Simulation summary

## Cs2TeCl3I3 [R3m]
r²SCAN results
hole mass (harmonic mean over directions): 1.468 m_e

## Fe3Mn [R-3m]
WC results
density of states within about 0.2 eV of the Fermi level: 1.171 states/eV per atom
mean Fermi velocity: 2.898 10⁵ m/s
spin polarisation near the Fermi level: 41.66 %
largest spin moment on one atom: 1.922 μB

## Na6AsPSe8 [P-4], biaxial ε∥ = +1.5%, (001) plane
mBJ results
calculated smallest direct gap: 1.511 eV

## VHfTa2Ge2 [Amm2], pressurized to 6 GPa
LDA results
volume: 15.7 Å³/atom

## AlCu [Pm-3m], initial symmetry P4/mmm
r²SCAN results
remark: doubtful: it includes the strain energy of another functional's geometry
energy of formation: -0.17 eV/atom
measured: AlCu (C2/m): formation enthalpy = -9.8 kcal/mol (298 K)

## CdHgO2 [P4/mmm], biaxial ε∥ = +3%, (001) plane
GGA-PBE results
strain normal to the (001) plane: -3.603 %

## MnP-type FeAs [Pnma], -1.2% biaxial strain in the (010) plane
GGA-PBE results
net moment: 0.00 μB/atom

## CoNi2Cu [P2/m]
LDA results
volume: 10.2 Å³/atom